With r2SCAN+rVV10 on rev-vdW-DF2 geometries, we obtain for an ordered monolayer of the carboxylic acid C3H6O2 (R-COOH → RCOO* + ½ H2, R = ethyl) on bare Ta(110) surface (5.21 molecules per nm², 2 per cell) (remark: not checked against measurements) a Φ_bare of 5.00 eV.
With rev-vdW-DF2, we obtain for an ordered monolayer of the carboxylic acid C12H24O2 (R-COOH → RCOO* + ½ H2, R = undecyl) on bare Al(111) surface (4.84 molecules per nm², 1 per cell) (remark: not checked against measurements) a Φ_bare of 4.32 eV.
Calculations on an ordered monolayer of the alkyne C14H26 (R-C≡CH → RCC* + ½ H2, R = dodecyl) on bare Pt(111) surface (3.75 molecules per nm², 1 per cell) with optB88-vdW on rev-vdW-DF2 geometries (remark: not checked against measurements; noisy by about 0.05 eV) yield a Φ_bare of 6.00 eV.
Calculations on an ordered monolayer of the amine C8H19N (R-NH2 → RNH2*, R = octyl) on bare Au(111) (5.49 molecules per nm², 2 per cell) with optB88-vdW on rev-vdW-DF2 geometries (remark: not checked against measurements; noisy by about 0.05 eV; without the herringbone reconstruction) yield a Φ_bare of 5.49 eV.
With rev-vdW-DF2, we obtain for an ordered monolayer of the alkyne C8H6 (R-C≡CH → RCC* + ½ H2, R = phenyl) on bare Ir(111) surface (3.93 molecules per nm², 2 per cell) (remark: not checked against measurements) a Φ_bare of 5.79 eV.
With rev-vdW-DF2, we obtain for an ordered monolayer of the amine C4H11N (R-NH2 → RNH2*, R = butyl) on bare CoSi2(111), ending in a Si-Co-Si trilayer (3.28 molecules per nm², 2 per cell) (remark: not checked against measurements) a Φ_bare of 5.32 eV.
With BEEF-vdW on rev-vdW-DF2 geometries, we obtain for an ordered monolayer of the amine C6H7N (R-NH2 → RNH2*, R = phenyl) on pristine tetragonal W₂N (001), isostructural with β-Mo₂N (3.64 molecules per nm², 2 per cell) (remark: not checked against measurements) a Φ_bare of 4.18 eV.
Calculations on an ordered monolayer of the amine C12H27N (R-NH2 → RNH2*, R = dodecyl) on bare Ti(0001) surface (5.39 molecules per nm², 2 per cell) with optB88-vdW on rev-vdW-DF2 geometries (remark: not checked against measurements; r2SCAN+rVV10's magnetism here may be an artefact; noisy by about 0.05 eV) yield a Φ_bare of 4.58 eV.
Calculations on an ordered monolayer of the thiol C4H10S (R-SH → RS* + ½ H2, R = butyl) on bare (100) surface of TiC (5.36 molecules per nm², 1 per cell) with optB88-vdW on rev-vdW-DF2 geometries (remark: not checked against measurements; noisy by about 0.05 eV) yield a Φ_bare of 4.69 eV.
With optB88-vdW on rev-vdW-DF2 geometries, we obtain for an ordered monolayer of the amine C10H6F17N (R-NH2 → RNH2*, R = 1H,1H,2H,2H-perfluorodecyl) on bare Re(0001) (3.05 molecules per nm², 1 per cell) (remark: not checked against measurements; noisy by about 0.05 eV) a Φ_bare of 5.25 eV.
With rev-vdW-DF2, we obtain for an ordered monolayer of the phosphonic acid C4H11O3P (R-PO(OH)2 → RPO3H* + ½ H2, R = butyl) on bare Cu(110) surface (3.72 molecules per nm², 1 per cell) (remark: not checked against measurements) a Φ_bare of 4.73 eV.
With r2SCAN+rVV10 on rev-vdW-DF2 geometries, we obtain for an ordered monolayer of the thiol C6HF5S (R-SH → RS* + ½ H2, R = pentafluorophenyl) on bare Ag(111) surface (3.47 molecules per nm², 2 per cell) (remark: not checked against measurements) a Φ_bare of 4.53 eV.
Calculations on an ordered monolayer of the thiol C6H5F9S (R-SH → RS* + ½ H2, R = 1H,1H,2H,2H-perfluorohexyl) on bare Ru(0001) (2.27 molecules per nm², 1 per cell) with optB88-vdW on rev-vdW-DF2 geometries (remark: not checked against measurements; noisy by about 0.05 eV) yield a Φ_bare of 5.32 eV.